Relaxed structures from a DFT study of Ga on Ge's site at the 90° Shockley partial in Ge (Fd-3m)

They can include metastable forms and reference structures, such as a clean host or a free molecule. Learned potentials proposed many of the starting structures, and made any amorphous part.

The defect in the dipole's cell (GaGe575), relaxed in r2SCAN:
576
Lattice="19.6666 -19.7399 -0.006 21.9507 19.7399 -0.0039 0 0 16.0607" pbc="T T T"
Ge 24.103 -13.556 0.04
Ge 19.494 -12.735 0.038
Ge 26.371 -12.687 0.028
Ge 12.453 -10.282 0.036
Ge 19.462 -10.272 -0.007
Ge 14.792 -9.448 -0.001
Ge 32.073 6.047 0.049
Ge 27.413 9.464 -0.005
Ge 29.753 10.293 0.033
Ge 15.836 12.699 0.031
Ge 22.711 12.748 0.04
Ge 18.103 13.57 0.042
Ge 25.023 13.569 0.049
Ge 21.934 -16.853 0.103
Ge 17.285 -16.019 0.095
Ge 17.182 -13.556 0.05
Ge 7.799 -6.943 0.056
Ge 10.13 -6.039 0.051
Ge 10.119 -3.517 0.073
Ge 33.172 -3.021 0.103
Ge 5.275 -2.868 0.117
Ge 36.928 2.879 0.111
Ge 9.039 3.029 0.117
Ge 32.08 3.523 0.071
Ge 4.539 3.729 0.103
Ge 34.405 6.953 0.052
Ge 18 16.025 0.101
Ge 24.917 16.032 0.096
Ge 20.271 16.867 0.105
Ge 39.621 -0.41 0.198
Ge 2.583 0.424 0.205
Ge 4.937 -0.407 0.271
Ge 37.266 0.417 0.268
Ge 32.715 -0.646 0.532
Ge 9.485 0.651 0.55
Ge 30.378 -0.612 1.513
Ge 11.861 0.666 1.491
Ge 29.91 -3.001 1.844
Ge 16.447 -0.414 1.761
Ge 23.398 -0.399 1.813
Ge 18.807 0.413 1.822
Ge 25.757 0.411 1.775
Ge 29.775 -10.223 1.934
Ge 32.086 -7.088 1.93
Ge 25.234 -6.98 1.938
Ge 20.663 -6.16 1.939
Ge 27.534 -6.17 1.913
Ge 20.778 -3.696 1.896
Ge 27.6 -3.729 1.878
Ge 13.73 -3.628 1.898
Ge 16.133 -2.863 1.89
Ge 23.109 -2.853 1.885
Ge 19.103 2.866 1.886
Ge 26.09 2.864 1.89
Ge 12.307 3.048 1.862
Ge 28.494 3.644 1.913
Ge 21.436 3.707 1.896
Ge 14.621 3.753 1.874
Ge 28.543 6.126 1.95
Ge 14.68 6.193 1.918
Ge 21.547 6.171 1.94
Ge 16.981 6.997 1.939
Ge 23.877 6.996 1.95
Ge 10.12 7.102 1.935
Ge 12.433 10.238 1.94
Ge 22.954 -12.729 2.041
Ge 15.969 -10.271 2.011
Ge 22.918 -10.271 1.993
Ge 18.298 -9.453 1.995
Ge 11.288 -9.42 2.044
Ge 25.209 -9.428 1.979
Ge 18.334 -6.986 1.951
Ge 11.303 -6.911 2.046
Ge 34.359 -6.245 2.038
Ge 13.662 -6.113 1.958
Ge 7.849 6.257 2.047
Ge 30.903 6.923 2.043
Ge 17.001 9.444 1.983
Ge 30.919 9.432 2.041
Ge 23.909 9.464 1.996
Ge 19.292 10.286 1.995
Ge 26.238 10.283 2.009
Ge 19.252 12.744 2.044
Ge 18.476 -16.845 2.112
Ge 20.769 -16.017 2.102
Ge 13.666 -13.587 2.07
Ge 20.66 -13.558 2.052
Ge 15.991 -12.745 2.051
Ge 6.587 -6.144 2.07
Ge 34.296 -3.814 2.102
Ge 6.506 -3.669 2.111
Ge 36.518 -2.881 2.112
Ge 8.825 -2.767 2.12
Ge 33.37 2.771 2.122
Ge 5.686 2.897 2.121
Ge 35.689 3.675 2.103
Ge 7.909 3.826 2.112
Ge 26.212 12.757 2.051
Ge 21.546 13.572 2.053
Ge 21.435 16.031 2.104
Ge 23.728 16.86 2.112
Ge 1.468 -0.415 2.206
Ge 40.737 0.429 2.199
Ge 36.15 -0.429 2.3
Ge 6.048 0.445 2.302
Ge 8.428 -0.325 2.487
Ge 33.764 0.321 2.483
Ge 12.928 -0.312 3.573
Ga 29.293 0.346 3.561
Ge 26.922 -0.411 3.737
Ge 15.326 0.424 3.744
Ge 19.93 -0.416 3.836
Ge 22.283 0.425 3.834
Ge 28.629 -9.44 3.943
Ge 28.631 -7.021 3.925
Ge 30.945 -6.313 3.924
Ge 24.114 -6.144 3.939
Ge 30.941 -3.911 3.88
Ge 17.285 -3.695 3.904
Ge 24.226 -3.686 3.895
Ge 19.644 -2.872 3.9
Ge 12.559 -2.762 3.897
Ge 26.532 -2.842 3.871
Ge 29.661 2.759 3.904
Ge 15.671 2.87 3.874
Ge 22.573 2.882 3.899
Ge 17.99 3.695 3.896
Ge 24.935 3.703 3.899
Ge 11.258 3.932 3.894
Ge 18.095 6.156 3.942
Ge 11.262 6.334 3.931
Ge 13.578 7.035 3.929
Ge 13.579 9.454 3.949
Ge 26.371 -12.688 4.043
Ge 19.461 -10.272 4.008
Ge 26.339 -10.252 3.991
Ge 14.795 -9.443 4.014
Ge 21.772 -9.445 3.995
Ge 14.826 -6.96 3.971
Ge 21.805 -6.983 3.952
Ge 17.179 -6.162 3.953
Ge 25.034 6.171 3.952
Ge 20.405 6.994 3.952
Ge 27.387 6.973 3.967
Ge 20.436 9.457 3.997
Ge 27.414 9.458 4.012
Ge 15.87 10.265 3.995
Ge 22.747 10.284 4.008
Ge 29.753 10.291 4.048
Ge 15.835 12.701 4.046
Ge 21.934 -16.853 4.118
Ge 17.284 -16.019 4.11
Ge 17.181 -13.557 4.065
Ge 24.103 -13.556 4.055
Ge 19.493 -12.736 4.053
Ge 12.458 -10.275 4.051
Ge 7.799 -6.944 4.072
Ge 10.131 -6.04 4.066
Ge 10.119 -3.518 4.088
Ge 33.165 -3.016 4.119
Ge 5.275 -2.868 4.132
Ge 36.927 2.879 4.124
Ge 9.039 3.029 4.132
Ge 32.072 3.547 4.08
Ge 4.538 3.729 4.118
Ge 32.085 6.059 4.061
Ge 34.41 6.964 4.066
Ge 22.711 12.748 4.055
Ge 18.102 13.571 4.058
Ge 25.023 13.569 4.064
Ge 17.998 16.026 4.115
Ge 24.918 16.032 4.111
Ge 20.27 16.867 4.12
Ge 39.622 -0.409 4.213
Ge 2.583 0.424 4.22
Ge 4.937 -0.407 4.286
Ge 37.268 0.419 4.281
Ge 32.697 -0.646 4.565
Ge 9.485 0.651 4.565
Ge 30.307 -0.665 5.483
Ge 11.861 0.666 5.506
Ge 25.764 0.411 5.75
Ge 16.447 -0.414 5.776
Ge 23.404 -0.399 5.839
Ge 18.807 0.413 5.837
Ge 29.775 -10.224 5.948
Ge 32.086 -7.087 5.943
Ge 27.53 -6.176 5.927
Ge 20.779 -3.696 5.912
Ge 27.594 -3.737 5.88
Ge 13.73 -3.628 5.913
Ge 29.911 -3.035 5.881
Ge 16.133 -2.863 5.905
Ge 23.111 -2.854 5.897
Ge 19.103 2.866 5.901
Ge 26.088 2.864 5.899
Ge 12.307 3.048 5.877
Ge 21.436 3.707 5.909
Ge 28.489 3.651 5.895
Ge 14.62 3.753 5.889
Ge 14.68 6.193 5.932
Ge 15.97 -10.269 6.026
Ge 22.916 -10.272 6.008
Ge 18.299 -9.452 6.011
Ge 25.208 -9.431 5.994
Ge 18.335 -6.985 5.966
Ge 25.231 -6.984 5.951
Ge 20.665 -6.159 5.954
Ge 13.662 -6.113 5.974
Ge 28.543 6.129 5.977
Ge 21.547 6.171 5.955
Ge 16.981 6.997 5.954
Ge 23.877 6.996 5.963
Ge 10.121 7.102 5.95
Ge 17.001 9.443 5.998
Ge 23.909 9.464 6.011
Ge 12.433 10.238 5.954
Ge 19.292 10.286 6.01
Ge 26.238 10.282 6.024
Ge 18.476 -16.846 6.126
Ge 20.769 -16.018 6.117
Ge 13.668 -13.584 6.083
Ge 20.66 -13.559 6.067
Ge 15.993 -12.743 6.067
Ge 22.954 -12.73 6.056
Ge 11.288 -9.42 6.06
Ge 11.303 -6.911 6.062
Ge 34.358 -6.243 6.054
Ge 6.587 -6.144 6.085
Ge 34.293 -3.811 6.115
Ge 6.506 -3.669 6.126
Ge 36.515 -2.881 6.127
Ge 8.826 -2.767 6.136
Ge 33.373 2.784 6.121
Ge 5.686 2.897 6.136
Ge 35.694 3.679 6.118
Ge 7.909 3.826 6.127
Ge 7.849 6.257 6.062
Ge 30.904 6.923 6.054
Ge 30.919 9.432 6.058
Ge 19.252 12.744 6.058
Ge 26.212 12.756 6.066
Ge 21.546 13.572 6.068
Ge 21.435 16.031 6.119
Ge 23.728 16.86 6.127
Ge 1.468 -0.415 6.222
Ge 40.738 0.429 6.214
Ge 36.155 -0.426 6.314
Ge 6.048 0.445 6.317
Ge 8.428 -0.325 6.502
Ge 33.773 0.338 6.484
Ge 12.928 -0.312 7.588
Ge 29.293 0.307 7.576
Ge 26.885 -0.407 7.745
Ge 15.326 0.424 7.759
Ge 22.278 0.427 7.849
Ge 28.63 -7.023 7.939
Ge 30.948 -6.328 7.945
Ge 30.949 -3.93 7.908
Ge 17.283 -3.697 7.919
Ge 24.226 -3.681 7.909
Ge 19.643 -2.873 7.915
Ge 26.544 -2.856 7.881
Ge 12.559 -2.761 7.913
Ge 19.926 -0.417 7.852
Ge 29.644 2.764 7.899
Ge 15.671 2.87 7.889
Ge 22.571 2.883 7.914
Ge 17.99 3.695 7.911
Ge 24.933 3.703 7.908
Ge 11.258 3.932 7.91
Ge 11.262 6.333 7.946
Ge 13.578 7.035 7.944
Ge 19.462 -10.271 8.024
Ge 26.339 -10.254 8.007
Ge 14.792 -9.448 8.029
Ge 21.773 -9.444 8.01
Ge 28.629 -9.442 7.958
Ge 14.824 -6.963 7.986
Ge 21.807 -6.981 7.967
Ge 17.178 -6.164 7.969
Ge 24.117 -6.142 7.954
Ge 18.095 6.155 7.957
Ge 25.034 6.173 7.966
Ge 20.405 6.994 7.966
Ge 27.384 6.981 7.984
Ge 13.579 9.454 7.963
Ge 20.436 9.457 8.012
Ge 27.413 9.464 8.03
Ge 15.87 10.265 8.009
Ge 22.747 10.284 8.023
Ge 21.934 -16.853 8.133
Ge 17.286 -16.018 8.125
Ge 17.183 -13.556 8.08
Ge 24.103 -13.556 8.07
Ge 19.495 -12.735 8.069
Ge 26.371 -12.688 8.058
Ge 12.454 -10.282 8.066
Ge 7.799 -6.943 8.088
Ge 10.131 -6.04 8.082
Ge 10.119 -3.517 8.104
Ge 33.165 -3.016 8.136
Ge 5.275 -2.868 8.147
Ge 36.929 2.881 8.139
Ge 9.039 3.029 8.147
Ge 32.083 3.526 8.094
Ge 4.538 3.729 8.133
Ge 32.074 6.049 8.075
Ge 34.406 6.954 8.081
Ge 29.753 10.293 8.063
Ge 15.836 12.7 8.061
Ge 22.712 12.748 8.07
Ge 18.103 13.57 8.072
Ge 25.023 13.569 8.079
Ge 17.998 16.026 8.128
Ge 24.918 16.032 8.126
Ge 20.27 16.867 8.135
Ge 39.624 -0.41 8.229
Ge 2.584 0.424 8.235
Ge 4.938 -0.407 8.301
Ge 37.27 0.42 8.296
Ge 32.719 -0.635 8.567
Ge 9.485 0.651 8.58
Ge 30.342 -0.651 9.52
Ge 11.86 0.667 9.521
Ge 16.446 -0.414 9.792
Ge 23.402 -0.4 9.849
Ge 25.764 0.422 9.78
Ge 27.532 -6.179 9.943
Ge 20.779 -3.696 9.927
Ge 27.59 -3.739 9.9
Ge 13.729 -3.629 9.929
Ge 29.905 -3.036 9.889
Ge 16.132 -2.864 9.921
Ge 23.112 -2.855 9.913
Ge 18.806 0.413 9.853
Ge 19.102 2.866 9.916
Ge 26.078 2.873 9.915
Ge 12.307 3.048 9.892
Ge 28.482 3.637 9.918
Ge 21.435 3.708 9.924
Ge 14.62 3.753 9.904
Ge 14.68 6.193 9.947
Ge 15.97 -10.27 10.042
Ge 22.917 -10.272 10.023
Ge 29.775 -10.224 9.964
Ge 18.299 -9.453 10.026
Ge 25.208 -9.43 10.009
Ge 32.089 -7.094 9.962
Ge 18.335 -6.986 9.982
Ge 25.231 -6.983 9.967
Ge 20.665 -6.16 9.969
Ge 13.662 -6.114 9.989
Ge 28.544 6.123 9.985
Ge 21.546 6.172 9.97
Ge 16.981 6.996 9.969
Ge 23.876 6.996 9.978
Ge 10.121 7.101 9.966
Ge 17.001 9.442 10.012
Ge 23.909 9.464 10.026
Ge 12.435 10.233 9.971
Ge 19.292 10.285 10.024
Ge 26.237 10.285 10.041
Ge 18.477 -16.845 10.141
Ge 20.77 -16.017 10.132
Ge 13.667 -13.585 10.099
Ge 20.661 -13.559 10.083
Ge 15.992 -12.744 10.082
Ge 22.955 -12.73 10.071
Ge 11.287 -9.422 10.075
Ge 11.303 -6.912 10.077
Ge 34.359 -6.244 10.068
Ge 6.587 -6.144 10.101
Ge 34.295 -3.811 10.131
Ge 6.506 -3.668 10.141
Ge 36.519 -2.883 10.142
Ge 33.378 2.777 10.143
Ge 35.697 3.678 10.133
Ge 7.909 3.825 10.143
Ge 7.849 6.257 10.078
Ge 30.904 6.921 10.071
Ge 30.919 9.431 10.072
Ge 19.252 12.744 10.073
Ge 26.211 12.758 10.082
Ge 21.546 13.572 10.083
Ge 21.436 16.031 10.134
Ge 23.728 16.86 10.142
Ge 8.825 -2.767 10.151
Ge 1.469 -0.414 10.237
Ge 40.739 0.43 10.229
Ge 5.686 2.897 10.151
Ge 36.158 -0.43 10.328
Ge 6.049 0.445 10.332
Ge 8.429 -0.324 10.518
Ge 33.775 0.332 10.507
Ge 12.926 -0.312 11.603
Ge 29.281 0.321 11.598
Ge 26.88 -0.41 11.769
Ge 15.324 0.424 11.774
Ge 30.95 -3.92 11.922
Ge 17.283 -3.697 11.934
Ge 24.224 -3.681 11.926
Ge 19.643 -2.873 11.93
Ge 26.543 -2.858 11.902
Ge 12.558 -2.762 11.928
Ge 19.929 -0.417 11.867
Ge 22.283 0.427 11.865
Ge 29.644 2.773 11.924
Ge 15.671 2.871 11.904
Ge 22.569 2.884 11.929
Ge 17.989 3.695 11.926
Ge 24.93 3.706 11.93
Ge 11.258 3.932 11.925
Ge 19.462 -10.271 12.039
Ge 26.339 -10.252 12.022
Ge 14.792 -9.448 12.045
Ge 21.773 -9.444 12.025
Ge 28.63 -9.441 11.974
Ge 14.824 -6.963 12.001
Ge 21.807 -6.981 11.982
Ge 28.632 -7.022 11.955
Ge 30.948 -6.322 11.956
Ge 17.178 -6.164 11.984
Ge 24.118 -6.142 11.97
Ge 18.094 6.156 11.972
Ge 25.032 6.174 11.982
Ge 11.262 6.333 11.961
Ge 13.579 7.032 11.96
Ge 20.404 6.994 11.982
Ge 27.385 6.973 11.998
Ge 13.581 9.451 11.98
Ge 20.435 9.457 12.027
Ge 27.413 9.459 12.043
Ge 15.871 10.264 12.024
Ge 22.746 10.284 12.039
Ge 21.934 -16.853 12.148
Ge 17.286 -16.019 12.141
Ge 17.182 -13.556 12.096
Ge 24.104 -13.556 12.085
Ge 19.495 -12.735 12.084
Ge 26.371 -12.688 12.073
Ge 12.453 -10.282 12.082
Ge 7.798 -6.944 12.102
Ge 10.13 -6.041 12.097
Ge 10.119 -3.518 12.118
Ge 32.086 3.525 12.113
Ge 4.539 3.729 12.148
Ge 32.074 6.048 12.093
Ge 34.406 6.953 12.097
Ge 29.753 10.291 12.079
Ge 15.837 12.699 12.075
Ge 22.711 12.748 12.085
Ge 18.104 13.569 12.087
Ge 25.022 13.572 12.094
Ge 18.001 16.025 12.145
Ge 24.917 16.034 12.141
Ge 20.272 16.866 12.15
Ge 33.169 -3.017 12.153
Ge 5.275 -2.867 12.162
Ge 39.624 -0.41 12.243
Ge 36.929 2.88 12.155
Ge 9.039 3.029 12.162
Ge 4.938 -0.407 12.317
Ge 2.584 0.424 12.251
Ge 37.269 0.419 12.312
Ge 32.721 -0.638 12.586
Ge 9.485 0.651 12.596
Ge 30.342 -0.65 13.528
Ge 11.861 0.666 13.536
Ge 16.444 -0.414 13.805
Ge 25.768 0.423 13.809
Ge 20.779 -3.696 13.942
Ge 27.592 -3.737 13.92
Ge 13.729 -3.629 13.943
Ge 29.907 -3.034 13.905
Ge 16.131 -2.864 13.935
Ge 23.111 -2.854 13.931
Ge 23.405 -0.4 13.867
Ge 18.803 0.413 13.866
Ge 19.102 2.867 13.931
Ge 26.079 2.874 13.934
Ge 12.307 3.048 13.907
Ge 28.481 3.638 13.945
Ge 21.435 3.708 13.941
Ge 14.621 3.753 13.92
Ge 22.917 -10.272 14.038
Ge 29.776 -10.223 13.98
Ge 18.299 -9.453 14.041
Ge 25.209 -9.43 14.025
Ge 32.089 -7.091 13.975
Ge 18.335 -6.986 13.997
Ge 25.232 -6.982 13.983
Ge 20.665 -6.16 13.985
Ge 27.532 -6.178 13.959
Ge 13.661 -6.114 14.004
Ge 28.544 6.124 14.002
Ge 14.68 6.192 13.964
Ge 21.546 6.172 13.985
Ge 16.981 6.997 13.984
Ge 23.876 6.996 13.996
Ge 10.121 7.102 13.981
Ge 17.001 9.443 14.028
Ge 23.909 9.464 14.041
Ge 12.434 10.235 13.984
Ge 19.292 10.285 14.04
Ge 20.769 -16.017 14.147
Ge 13.667 -13.586 14.115
Ge 20.66 -13.559 14.098
Ge 15.992 -12.745 14.097
Ge 22.954 -12.73 14.086
Ge 15.969 -10.27 14.057
Ge 11.287 -9.422 14.09
Ge 11.303 -6.912 14.092
Ge 34.361 -6.248 14.082
Ge 6.587 -6.143 14.115
Ge 34.299 -3.817 14.146
Ge 35.697 3.678 14.149
Ge 7.849 6.258 14.093
Ge 30.903 6.921 14.089
Ge 30.918 9.431 14.087
Ge 26.237 10.285 14.053
Ge 19.252 12.744 14.089
Ge 26.211 12.759 14.095
Ge 21.546 13.572 14.099
Ge 21.436 16.031 14.15
Ge 18.476 -16.846 14.157
Ge 6.506 -3.668 14.156
Ge 36.52 -2.885 14.157
Ge 8.825 -2.767 14.166
Ge 40.737 0.429 14.245
Ge 33.377 2.775 14.164
Ge 5.686 2.897 14.167
Ge 7.909 3.826 14.158
Ge 23.728 16.86 14.158
Ge 1.468 -0.414 14.252
Ge 36.158 -0.431 14.342
Ge 6.049 0.445 14.348
Ge 8.428 -0.324 14.533
Ge 33.778 0.331 14.526
Ge 12.928 -0.312 15.618
Ge 29.3 0.304 15.622
Ge 26.889 -0.407 15.796
Ge 15.326 0.424 15.79
Ge 30.951 -3.921 15.939
Ge 17.283 -3.697 15.949
Ge 24.225 -3.68 15.943
Ge 19.642 -2.873 15.945
Ge 26.543 -2.855 15.921
Ge 12.558 -2.761 15.943
Ge 19.924 -0.417 15.878
Ge 22.274 0.428 15.877
Ge 29.642 2.763 15.947
Ge 15.671 2.87 15.919
Ge 22.571 2.883 15.945
Ge 17.99 3.695 15.942
Ge 11.258 3.932 15.94
Ge 26.339 -10.252 16.037
Ge 21.773 -9.444 16.041
Ge 28.629 -9.44 15.989
Ge 14.824 -6.963 16.016
Ge 21.808 -6.981 15.998
Ge 28.632 -7.021 15.972
Ge 30.948 -6.321 15.969
Ge 17.177 -6.164 15.999
Ge 24.118 -6.141 15.986
Ge 24.934 3.703 15.953
Ge 18.094 6.156 15.987
Ge 25.033 6.173 15.998
Ge 11.262 6.334 15.977
Ge 13.578 7.035 15.975
Ge 20.405 6.994 15.998
Ge 27.384 6.981 16.012
Ge 13.579 9.454 15.995
Ge 20.436 9.457 16.043
Ge 15.87 10.265 16.04
Ge 22.747 10.284 16.054
